First-principles data

BiGeRuO₇ [P-1, No. 2] / r2SCAN+rVV10 (remark: the magnetic order is undecided) / largest local moment: 0.37 μB / J_s: 0.08 T / magnitude of the spin polarisation of the Fermi-level density of states: 100 % / energetic preference for ferromagnetism over the lowest-lying alternative ordering: 0.0 meV per magnetic atom
Ag2Cu2O3 [I41/amd] / r2SCAN+rVV10 / largest local moment: 0.58 μB / J_s: 0.00 T / energetic preference for ferromagnetism over the lowest-lying alternative ordering: -44.3 meV per magnetic atom